Computed values

## the reaction MoCp(CO)2(NO)* → MoCp(CO)2* + NO* on Mo(321) precovered with 10.8 O per nm², 1.67 nm² cell
optB88-vdW//rev-vdW-DF2 results
remark: the same calculation in rev-vdW-DF2 missed its lab check on clean surfaces' barriers
ETS − EIS, with the adsorbed reactant as initial state: 0.77 eV
transition-state energy relative to the gas-phase reactant: -2.22 eV

## diamond cubic Si, complex of a substitutional indium impurity and an interstitial cobalt atom, charge 0, spin 1, about C3v symmetry, nucleus: In with 4 Si at 2.47 to 2.59 Å and 1 Co at 2.57 Å, part of the defect, 2.57 Å from the atom with the most spin
DD-PBE0 on HSE06 geometries results
Voronoi spin population of the atom: 0.071 electrons

## (Mg, Hf) co-doped layered hexagonal AlN with 16.7% Mg and 16.7% Hf on the cation sites, layers held flat, clamped to the wurtzite phase's (0001) plane at +3% biaxial strain, one quasi-random Al32Mg8Hf8N48 cell
HSE06 on r2SCAN+rVV10 geometries results
remark: not checked against measurements
energy difference from the wurtzite film, E − E_film(wurtzite): 88.8 meV per formula unit

## the second intermediate in the aqueous cleavage of the Ge-Ge bond of GeH2(GeH3)-GeH3 (a cluster model of germanium) by F⁻, 6 further explicit waters, etchant at 1 mol/L, direct path with no adduct; at this point: with the bond broken and a new group on the center
B3LYP-D4/C-PCM results
r(Ge–Ge_leaving): 6.099 Å